Calculated properties

| crystal | space group | system | method | remark | result |
|---|---|---|---|---|---|
| CoCu3 | P-6m2 | (11-20) surface, 5.0 Å film | r²SCAN | - | E_vac − EF 4.39 eV |
| RbAuTe | P63/mmc | - | PET-OMat-S (machine-learned potential) | - | heat of formation -0.68 eV/atom |
| titanium chromium aluminum nitride Ti₄CrAlN₂ | P-6m2 | (11-20) surface, 5.9 Å slab | HSE | doubtful | calculated E_gap 0.00 eV |
| Nb2TiMoC4 | I-4m2 | (100) surface, 8.8 Å film | r²SCAN+D3(BJ)-ATM | - | mean density of states in a window of roughly ±0.2 eV centred on EF 0.450 states/eV per atom |
| 4Hb-tantalum disulfide | - | Gd_Ta (site 2 of 2), dopant: Gd, 6.25% | rVV10 | - | unit cell dimension a 3.419 angstrom; c-axis lattice parameter 23.92 angstrom; average of the 6 shortest interatomic distances from the doping site 2.666 angstrom; volume change per atom 2.070 % |
| lanthanum bismuth oxide La₂BiO₂ | I4/mmm | S_O, 1-in-10 replacement | optB88-vdW | - | mean density of states in a window of roughly ±0.4 eV centred on EF 0.195 states/eV per atom |
| intermetallic TiMoAl₄(001) surface | Imma | 12.1 Å slab | LDA | - | mean density of states in a window of roughly ±0.2 eV centred on EF 0.645 states/eV per atom; highest spin moment of any atom 0.000 μ_B |
| Pt5Ni4Cu | P4/mmm | (110) surface, 5.7 Å film | LDA | - | E_vac − EF 5.41 eV |
| intermetallic Mg₄ZnSn₃(110) surface | P4/mmm | 4.5 Å slab | GGA-PBEsol | - | calculated E_gap 0.00 eV |
| tin sesquiselenide | Pnma | - | GGA-PBEsol | - | V/N 25.7 Å^3/atom |
| Hf2TiSiC4 | P3m1 | (11-20) surface, 6.8 Å film | r²SCAN+D3(BJ)+SOC | - | calculated E_gap 0.90 eV |
| Al2AsN | Cm | - | LDA | doubtful: it includes the strain energy of another functional's geometry | ΔH_mix relative to AlN (P63mc) and AlAs (P63mc) 206.9 meV per atom |
| potassium actinium chloride KAcCl₄ | P4/mmm | Ba_K, 1-in-4 replacement | PET-OMat-S (machine-learned potential) | - | ΔE_sub -0.35 eV |
| intermetallic Ca₂In₃(100) surface | Fdd2 | 5.4 Å slab | HSE | - | calculated E_gap 0.00 eV |
| hafnium titanium zirconium oxide HfTi₅Zr₂O₂ | I4/mmm | - | LAK | - | mean density of states in a window of roughly ±0.4 eV centred on EF 0.748 states/eV per atom |
| RbKAuAs | Ama2 | Zn substituting for Au, 1 in 8 | N12 | doubtful: it includes the strain energy of another functional's geometry | ΔE_sub 1.11 eV |